Formula; Case; Theory; Remark; Calculated ΔE_g on doping (host-like band edges) [eV]
antimony-doped SiGe (F-43m) with a dopant concentration of 3.7×10²⁰ atoms/cm³ (1.56% of the silicon replaced); periodically doped ordered alloy, neutral impurities, r2SCAN cell parameters from before doping, excluding SOC; r2SCAN meta-GGA; the same calculation in HSE06 missed its lab check; -0.011
InGaZnO4 (R3m) with Ge on 6.25% of the Zn sites (7.7×10²⁰ cm⁻³); crystal with Ga and Zn in separate layers, periodic array of neutral dopants, at the undoped r2SCAN lattice, no spin-orbit coupling; r2SCAN meta-GGA; the same calculation in HSE06 missed its lab check; -0.038
InGaZnO4:Ca (R3m, 11.1% substitution on the Zn site, [Ca] = 1.4×10²¹ cm⁻³); host crystal with unmixed Ga and Zn layers at its undoped r2SCAN lattice constants, regularly spaced neutral dopants, without spin-orbit effects; LAK on r²SCAN geometries; the same calculation in HSE06 missed its lab check; 0.153
InGaZnO4 (R3m) with Ti on 6.25% of the In sites (7.7×10²⁰ cm⁻³); crystal with Ga and Zn in separate layers, periodic array of neutral dopants, at the undoped r2SCAN lattice, no spin-orbit coupling; r2SCAN meta-GGA; the same calculation in HSE06 missed its lab check; 0.017
4H-SiC:As (P63mc, [As] = 1.3×10²¹ cm⁻³, 2.78% of C sites); periodically repeated neutral dopants, h site coordinated by 4 Si, r2SCAN lattice constants of the pristine host, site symmetry 3m, no SOC; r2SCAN meta-GGA; "the same calculation in HSE06 missed its lab check; another form is close in energy, and other methods may prefer it"; -0.225
β-Ga2O3 (space group C2/m) doped with 9.5×10²⁰ cm⁻³ Ta substituting for 2.5% of the Ga; r2SCAN cell dimensions of the dopant-free crystal, periodic neutral dopants on 6-coordinate sites with O ligands, spin-orbit effects excluded; LAK on r²SCAN geometries; the same calculation in HSE06 missed its lab check; 0.020
4H-SiC (space group P6₃mc) with 1.56% of the Si atoms replaced by P (7.6×10²⁰ cm⁻³); uncharged dopants in a regular array, each on a quasi-cubic site next to 4 carbon atoms, r2SCAN lattice as before doping, 3m symmetry at the dopant, SOC ignored; r2SCAN meta-GGA; "the same calculation in HSE06 missed its lab check; another form is close in energy, and other methods may prefer it"; -0.022
Sn-doped Si3Ge (P-4m2, 2.08% of Si sites substituted, 7.5×10²⁰ cm⁻³); ordered alloy, periodic array of neutral dopants, site beside 2 Si and 2 Ge, at the undoped r2SCAN lattice, site symmetry mm2, no spin-orbit coupling; TASK on r²SCAN geometries; "the same calculation in HSE06 missed its lab check; another form is close in energy, and other methods may prefer it"; -0.025